Simulation summary

- Nb₂Mn₃Be (P6₃/mmc, #194): DFT (r2SCAN) shear modulus 94 GPa, Young's modulus (Y) 213 GPa
- TaRu16Si15 (Fm-3m): DFT (r2SCAN) shear modulus 124 GPa, Young's modulus (Y) 325 GPa